IGZO (#10), Al–F defect pair (Al_Ga–F_O), Ga and Zn ordered in rows, charge +1, on the O site with 1 Ga at 1.94 Å and 3 In at 2.21 to 2.23 Å, atom: O with 1 Al at 1.79 Å, 1 Ga at 1.91 Å and 1 Zn at 2.01 Å, 1.8 Å from the defect; r2SCAN ΔSCF (remark: such values missed their lab check); core-level O 1s binding-energy shift (relative to the same site in the perfect crystal): 0.35 eV; core-level O 1s binding-energy shift (relative to the mean over O's sites in the perfect crystal): 0.62 eV; initial-state part of the O 1s shift (relative to the same site in the perfect crystal): 0.10 eV; final-state (screening) part of the O 1s shift (relative to the same site in the perfect crystal): 0.25 eV